α-cristobalite SiO2(101) with 4.9 single silanols per nm², C atom (in C5HCuF6O2; bonded to O and 2 C; one of 2 alike) of the adsorbed product of the step O-H* + Cu(hfac)2 → O-Cu(hfac)* + Hhfac, coverage 0.61 per nm²
functional: r²SCAN ΔSCF on r²SCAN+rVV10 geometries
remark: its lab check passed, but had no case like this; the product may have lower forms; less sure, as electrons probably drifted into a level that the hole pulls down
core-level C 1s binding energy (from the vacuum level of the adsorbate-free surface, calibrated to one measured line): 293.75 eV

bare non-crystalline HfO2, C atom (in C2H5S; bonded to 3 H and C) of reacted EtSH (split into C2H5S (on Hf) and H (on O)), coverage 0.84 per nm²
functional: PBEsol ΔSCF on r²SCAN+rVV10 geometries
remark: its lab check passed, but had no case like this; one small patch, and a learned potential made the glass; other products may be lower
core-level C 1s binding energy (from the vacuum level of the adsorbate-free surface, calibrated to one measured line): 289.74 eV

clean (10-10) surface of wurtzite ZnO, C atom (in C4H12NSi; bonded to 2 H, N and C; one of 2 alike) of the adsorbed product of the step SiH2(NEt2)2 → SiH2(NEt2)* + NEt2*, coverage 0.75 per nm²
functional: r²SCAN ΔSCF on r²SCAN+rVV10 geometries
remark: its lab check passed, but had no case like this; the product may have lower forms
core-level C 1s binding energy (from the vacuum level of the adsorbate-free surface, calibrated to one measured line): 291.38 eV

Si(100)-(2×1), with one OH and one H on each dimer, and every OH on the same side of the row, C atom (in a molecule with no bond to the surface; bonded to 3 H and N; one of 2 alike) of intact adsorbed HNMe2, coverage 0.85 per nm²
functional: HSE06 ΔSCF on r²SCAN+rVV10 geometries
remark: the surface is metastable, as it has a lower form
core-level C 1s binding energy (from the vacuum level of the adsorbate-free surface, calibrated to one measured line): 290.46 eV

uncovered (111) face of platinum, C atom (in CH3; bonded to 3 H, and to Pt of the surface) of the adsorbed product of the step SiMe3* → SiMe2* + Me* (earlier: SiMe3(NMe2) dissociates at its bond to NMe2), coverage 0.94 per nm²
functional: r²SCAN ΔSCF on r²SCAN+rVV10 geometries
remark: its lab check passed, but had no case like this; the program warned about the relaxation's electronic state; the product may have lower forms
core-level C 1s binding energy (from the Fermi level, calibrated to one measured line): 283.13 eV

bare Pd(111), C atom (bonded to H and 2 C, and to Pd of the surface) of intact adsorbed acetylacetone (enol), coverage 0.95 per nm²
functional: PBEsol ΔSCF on r²SCAN+rVV10 geometries
remark: its lab check passed, but had no case like this
core-level C 1s binding energy (from the Fermi level, calibrated to one measured line): 284.22 eV

hydroxylated α-Al2O3 (0001) facet with bridge-bonded OH at a surface concentration of 15.3/nm², C atom (in C2H7NSi; bonded to 3 H and N; one of 2 alike) of the adsorbed product of the step O-H* + O-SiH(NMe2)2* → (O)2SiH(NMe2)* + HNMe2 (earlier: SiH(NMe2)3 binds at O-H and loses NMe2 as HNMe2), coverage 0.73 per nm²
functional: HSE06 ΔSCF on r²SCAN+rVV10 geometries
remark: its lab check passed, but had no case like this; the product may have lower forms
core-level C 1s binding energy (from the vacuum level of the adsorbate-free surface, calibrated to one measured line): 289.77 eV

uncovered (0001) face of cobalt, C atom (bonded to O and Ru, and to 2 Co of the surface) of intact adsorbed tricarbonyl(1,3-cyclohexadiene)ruthenium, coverage 1.19 per nm²
functional: r²SCAN ΔSCF on r²SCAN+rVV10 geometries
remark: its lab check passed, but had no case like this
core-level C 1s binding energy (from the Fermi level, calibrated to one measured line): 285.45 eV

clean (-111) face of ZrO2 in the monoclinic phase, C atom (in C4H9S; bonded to 3 H and C) of reacted BuSH (split into C4H9S (on Zr) and H (on O)), coverage 0.75 per nm²
functional: PBEsol ΔSCF on r²SCAN+rVV10 geometries
remark: its lab check passed, but had no case like this; other products may be lower
core-level C 1s binding energy (from the vacuum level of the adsorbate-free surface, calibrated to one measured line): 289.86 eV

p(2×1)-O/W(110) (0.5 ML, threefold hollow), C atom (in C5MoO5; bonded to O and Mo; one of 5 alike) of reacted Mo(CO)6 (split into C5MoO5 (on O) and CO (on W)), coverage 0.88 per nm²
functional: PBEsol ΔSCF on r²SCAN+rVV10 geometries
remark: its lab check passed, but had no case like this; other products may be lower
core-level C 1s binding energy (from the Fermi level, calibrated to one measured line): 286.11 eV

unterminated 4H-SiC(11-20) surface, surface C atom (bonded to 3 Si, and to C of the adsorbate; level with the adsorbate-free surface's top heavy atom) beside reacted acetic acid (split into C2H3O2 (on C and Si) and H (on C)), coverage 0.93 per nm²
functional: r²SCAN ΔSCF on r²SCAN+rVV10 geometries
remark: other products may be lower
core-level C 1s binding energy (from the vacuum level of the adsorbate-free surface, calibrated to one measured line): 289.04 eV
core-level C 1s binding-energy shift (relative to the substrate's own line): 1.24 eV
initial-state part of the C 1s shift (relative to the substrate's own line): 1.22 eV
final-state (screening) part of the C 1s shift (relative to the substrate's own line): 0.02 eV

H_fcc/Ru(0001) at θ_H = 1, C atom (in a molecule with no bond to the surface; bonded to H and 2 C; one of 5 alike) of intact adsorbed aniline, coverage 0.99 per nm²
functional: r²SCAN ΔSCF on r²SCAN+rVV10 geometries
remark: its lab check passed, but had no case like this
core-level C 1s binding energy (from the Fermi level, calibrated to one measured line): 283.83 eV

bare Cu(111), C atom (in C11H10Co2O5; bonded to O and Co, and to Cu of the surface; C-O 1.16 Å, C-Co 1.76 Å, C-surface Cu 2.19 Å; one of 2 alike) of the adsorbed product of the step CCTBA → CO* + C11H10Co2O5* (CCTBA dissociates at its Co-C bond), coverage 1.14 per nm²
functional: PBEsol ΔSCF on r²SCAN+rVV10 geometries
remark: its lab check passed, but had no case like this; the product may have lower forms
core-level C 1s binding energy (from the Fermi level, calibrated to one measured line): 286.01 eV